Compound; Space group; Case; Method; Mean nearest-neighbour distance [Å]; Separation of the film's two opposite outermost atomic planes [Å]; Shortest interatomic distance [Å]
CsPSSe2; Immm; (110) surface plane, 22.7 Å thick layer; HSE06 hybrid DFT; 2.464; 20.63; 2.125
As2CsInMg; C2/m; (010) surface plane, 4.4 Å thick layer; r2SCAN meta-GGA; 2.737; 2.846; 2.504
Ti2VC2; C2/m; (001) surface, 5.5 Å film; r2SCAN meta-GGA; 1.956; 4.238; 1.814
Ge4LaSr; I-4m2; (100) surface plane, 4.5 Å thick layer; DFT (PBEsol); 2.661; 2.897; 2.483